Crystal & Symmetry & experimental value & Functional & Result \\
\hline
Sr$_{2}$SnS$_{4}$ & Ama2, No. 40 & Sr2SnS4 (orthorhombic): density 3.66 g/cm³ (alternative orthorhombic cell, X-ray density) & r²SCAN+rVV10 & density 3.75 g/cm3; signed distance to the hull of all other phases (positive above) 20 meV atom⁻¹; E$_{coh}$ 4.44 eV per atom \\
Ti$_{2}$V$_{3}$C$_{4}$ & C2/m, No. 12 & - & DFT (r2SCAN) & density 5.33 g/cm3; signed distance to the hull of all other phases (positive above) 43 meV atom⁻¹; E$_{coh}$ 6.73 eV per atom; DOS(E$_{F}$) 0.42 per eV per atom \\
CaNbO$_{4}$ & P-1, No. 2 & - & DFT (r2SCAN) & density 3.86 g/cm3; signed distance to the hull of all other phases (positive above) 67 meV atom⁻¹; E$_{coh}$ 6.16 eV per atom \\
RbSbTe$_{2}$ & R-3m, No. 166 & - & r²SCAN+rVV10 & density 5.21 g/cm3; signed distance to the hull of all other phases (positive above) -4 meV atom⁻¹; E$_{coh}$ 2.76 eV per atom \\
NiV$_{2}$Te$_{2}$O$_{10}$ & P-1, No. 2 & - & r²SCAN+U & density 5.35 g/cm3; signed distance to the hull of all other phases (positive above) -9 meV atom⁻¹ \\
NiGe(BO$_{3}$)$_{2}$ & R-3, No. 148 & - & r²SCAN+U & density 4.82 g/cm3; signed distance to the hull of all other phases (positive above) -12 meV atom⁻¹ \\
Sr$_{2}$PF & Pmmn, No. 59 & - & DFT (r2SCAN) & density 3.66 g/cm3; signed distance to the hull of all other phases (positive above) 26 meV atom⁻¹; E$_{coh}$ 4.32 eV per atom \\
ordered GeSe$_{0.8}$S$_{0.2}$ & C2/m, No. 12 & - & r²SCAN+rVV10 & density 5.52 g/cm3; signed distance to the hull of all other phases (positive above) 92 meV atom⁻¹; E$_{coh}$ 3.58 eV per atom \\